DFT results

Sr2La2MgRuO8(001) (space group P-1, #2), outermost layer a half layer of O, subsurface 2 Sr by r²SCAN → surface energy γ 1.3 J m-2
double perovskite Ca2CoTeO6(001), outermost layer a half layer of Ca2O2, subsurface 2 O by r2SCAN+U → surface energy γ 1.4 J m-2
TiIr(101) (space group P4/mmm, #123), outermost layer TiIr, subsurface TiIr by r²SCAN → surface energy γ 1.9 J m-2
Ca6Al2O (space group C2/m), (20-1) surface, ending in 2 Ca over Al by r²SCAN → surface energy γ 0.8 J m-2